At the r²SCAN+rVV10 level, the band of the twist of CH2 bonded to two C (the higher in wavenumber of 2 such; one mode per cell) at the reacting site after the step Ru(chd)(CO)3 → Ru(chd)(CO)2* + CO (chd = 1,3-cyclohexadiene) on β-Si3N4(0001) with 6.0 NH2 and 6.0 NH per nm² (1.5 nm² cell) (remark: such values missed their lab check in r2SCAN+rVV10; the product may have lower forms) shows a harmonic wavenumber of 1254 cm-1.
At the PBEsol level, the band of the Ta-O stretch of O bonded to Hf and Ta (one mode per cell) at the reacting site after the step O-H* + TaCl5 → O-TaCl4* + HCl on (-111) facet of monoclinic HfO2 hydroxylated to 2.3 terminal and 2.3 bridging OH sites per nm² (1.3 nm² cell) (remark: such values missed their lab check in r2SCAN+rVV10; the product may have lower forms) shows a harmonic wavenumber of 792 cm-1.
According to PBEsol at r²SCAN's lattice, a chromium–boron defect pair (Cr(i)–B(Si)) in Si (charge +1, Cs but nearly C3v symmetry, local vibrational mode: the 2nd highest of 2) has a harmonic wavenumber (64-site cell, one k-point) of 538 cm-1.
At the r²SCAN level, a nitrogen–silicon defect pair (N(i)–Si(Ga)) in GaN (charge +1, Cs symmetry, local vibrational mode: the 5th highest of 11, mostly of atoms other than the defect's N and Si) (remark: may lie within the host's longitudinal optical band) shows a harmonic wavenumber of 771 cm-1, a harmonic wavenumber (¹⁵N in place of ¹⁴N at the defect's N) of 770 cm-1 and a harmonic wavenumber (³⁰Si in place of ²⁸Si at the defect's Si) of 769 cm-1.
According to HSE06 at r²SCAN's lattice, a hydrogen–selenium defect pair (H(i)–Se(P)) in InP (charge 0, C3v symmetry, local vibrational mode: the 2nd highest of 2 found about its light atoms, a bend or wag of H across its bond to In, 2-fold degenerate) has a harmonic wavenumber (64-site cell, one k-point) of 661 cm-1.
According to r²SCAN+rVV10, a gain peak (mostly the antisymmetric Si-H stretch of SiH2 bonded to two O) in the infrared difference spectrum (after less before, reacting groups only, field normal to the surface, 20 cm-1 line width) of the step O-SiH2(NEt2)* + H2O → O-SiH2(OH)* + HNEt2 (earlier: SiH2(NEt2)2 binds at O-H and loses NEt2 as HNEt2) on amorphous InGaZnO4 with 6.9 OH/nm² (1.2 nm² cell) (remark: such values missed their lab check in r2SCAN+rVV10; one small patch, and a learned potential made the glass; the product may have lower forms) has a harmonic wavenumber of 2114 cm-1.
According to r²SCAN, a carbon–aluminum defect pair (C(Ge)–Al(Ge)) in Ge (at the measured lattice, charge -1, C3v symmetry, local vibrational mode: the 2nd highest of 4, 2-fold degenerate) has a harmonic wavenumber of 511 cm-1, a harmonic wavenumber (64-site cell, one k-point) of 522 cm-1 and a harmonic wavenumber (¹³C in place of ¹²C at the defect's C) of 492 cm-1.
At the rev-vdW-DF2 level, the band of the symmetric Al-C stretch of CH3 bonded to Al (one mode per cell) at the reacting site after the step O-SiMe3* + AlMe3 → O-AlMe2* + SiMe4 (earlier: SiMe3(NMe2) binds at O-H and loses NMe2 as HNMe2) on α-cristobalite SiO2(101) with 4.9 single silanols per nm² (1.6 nm² cell) (remark: such values missed their lab check in r2SCAN+rVV10; the product may have lower forms; less sure, as it couples to atoms that were held) shows a harmonic wavenumber of 527 cm-1.
According to r²SCAN, a scandium–nitrogen defect pair (Sc(Zr)–N(O)) in baddeleyite (ZrO2) (charge +1, at a 3-fold site of O, C1 symmetry, local vibrational mode: the only one, mainly a stretch of O-N) (remark: its lab check passed, but had no case like this) has a harmonic wavenumber of 983 cm-1, a harmonic wavenumber (¹⁵N in place of ¹⁴N at the defect's N) of 965 cm-1 and a harmonic wavenumber (¹⁸O in place of ¹⁶O at an O 1.39 Å from the defect's N) of 959 cm-1.
According to RPBE at r²SCAN's lattice, a vacancy–nitrogen defect pair (V(As)–N(As)) in GaAs (charge +3, Cs symmetry, local vibrational mode: the 2nd highest of 3) has a harmonic wavenumber (64-site cell, one k-point) of 453 cm-1.
At the HSE06 at r²SCAN's lattice level, a hydrogen–vacancy defect pair (H(i)–V(S)) in sphalerite (ZnS) (charge +1, C2v symmetry, local vibrational mode: the 3rd highest of 3, a bend or wag of H across its bonds to Zn and Zn) shows a harmonic wavenumber (64-site cell, one k-point) of 616 cm-1.
At the PBEsol level, the band of the antisymmetric Co-C stretch of CH bonded to two C and Co (2 modes per cell) at the reacting site after the step CoCp(CO)2 → Co(C5H5)(CO)* + CO* on bare (111)-oriented Ir (1.0 nm² cell) (remark: such values missed their lab check in r2SCAN+rVV10; the product may have lower forms) shows a harmonic wavenumber (intensity-weighted mean) of 364 cm-1.
At the HSE06 at r²SCAN's lattice level, F on O's site next to Na on Zn's site in wurtzite ZnO (space group P63mc) (charge 0, Cs symmetry, local vibrational mode: the 2nd highest of 2, in a phonon gap) (remark: its lab check passed, but had no case like this) shows a harmonic wavenumber of 290 cm-1.
At the r²SCAN level, a hydrogen–sulfur defect pair (H(i)–S(As)) in CuAu-I ordered In0.5Ga0.5As (space group P-4m2) (In and Ga in alternate (001) planes (the real alloy is mostly random), charge 0, Cs symmetry, local vibrational mode: the 4th highest of 5) shows a harmonic wavenumber of 285 cm-1 and a harmonic wavenumber (³⁴S in place of ³²S at the defect's S) of 279 cm-1.
According to rev-vdW-DF2, the band of the bend of OH bonded to Al and Mo (mixed with the bend of NH bonded to three Al; one mode per cell) at the reacting site after the step O-H* + MoO2Cl2 → O-MoO2Cl* + HCl on AlN(10-10) with all Al on-top sites singly occupied by OH and all N on-top sites by H (0.9 nm² cell) (remark: the product may have lower forms) has a harmonic wavenumber of 903 cm-1.
At the r²SCAN level, an oxygen–scandium defect pair (O(i)–Sc(Si)) in 4H-SiC (4H polytype, charge -1, Cs symmetry, local vibrational mode: the 3rd highest of 3, in a phonon gap) (remark: its lab check passed, but had no case like this) shows a harmonic wavenumber of 658 cm-1, a harmonic wavenumber (¹⁸O in place of ¹⁶O at the defect's O) of 653 cm-1 and a harmonic wavenumber (¹³C in place of ¹²C at a C 1.41 Å from the defect's O) of 651 cm-1.
According to rev-vdW-DF2, the band of the antisymmetric Cu-O stretch of O bonded to three Cu (2 modes per cell) at the reacting site after the step MoO2Cl2 → MoOCl2* + O* on bare (111)-oriented Cu (0.9 nm² cell) (remark: such values missed their lab check in r2SCAN+rVV10; the product may have lower forms) has a harmonic wavenumber (intensity-weighted mean) of 418 cm-1.
According to rev-vdW-DF2, the band of the C-H stretch of CH2 bonded to C and three Mo (the lower in wavenumber of 2 such; one mode per cell) at the reacting site after the step Et* → CH2=CH2* + H* (earlier: Et is adsorbed alone) on bare (110)-oriented Mo (1.1 nm² cell) (remark: such values missed their lab check in r2SCAN+rVV10; the product may have lower forms) has a harmonic wavenumber of 2391 cm-1.
According to r²SCAN+rVV10, the band of the O-H stretch of hydrogen-bonded OH bonded to two Al (the lower in wavenumber of 2 such; one mode per cell) at the reacting site after the step O-SiMe3* + AlMe3 → O-AlMe2* + SiMe4 (earlier: SiMe3(NMe2) binds at O-H and loses NMe2 as HNMe2) on hydroxyl-covered (0001) face of alpha-Al2O3 with 15.3 bridged OH groups/nm² (1.4 nm² cell) (remark: such values missed their lab check in r2SCAN+rVV10; the product may have lower forms) has a harmonic wavenumber of 3610 cm-1 and a harmonic wavenumber with D in place of H of 2629 cm-1.
According to r²SCAN, B on Mg's site next to B on Mg's site in MgO (space group Fm-3m) (charge -1, C2v symmetry, local vibrational mode: the 3rd highest of 5, shared by the defect's B and B) (remark: its lab check passed, but had no case like this) has a harmonic wavenumber of 915 cm-1 and a harmonic wavenumber (¹⁰B in place of ¹¹B at both of the defect's B) of 940 cm-1.
According to PBEsol, the band of the in-plane vibration of H bonded to three Rh (the lower in wavenumber of 2 such; 2 modes per cell) at the reacting site after the step H2 → H* + H* (H2 dissociates at a bond to H) on bare (111)-oriented Rh (1.0 nm² cell) (remark: such values missed their lab check in r2SCAN+rVV10; the product may have lower forms) has a harmonic wavenumber (intensity-weighted mean) of 773 cm-1.
According to r²SCAN+rVV10, the band of the rock of CH3 bonded to Pt (6 modes per cell) at the reacting site after the step Pt(MeCp)Me3 → C9H15Pt* + H* (Pt(MeCp)Me3 dissociates at a C-H bond of the ring's methyl) on (2×2)-O/Ru(0001), 0.25 ML in hcp hollow sites (1.0 nm² cell) (remark: such values missed their lab check in r2SCAN+rVV10; the product may have lower forms) has a harmonic wavenumber (intensity-weighted mean) of 873 cm-1 and a harmonic wavenumber with D in place of H of 657 cm-1.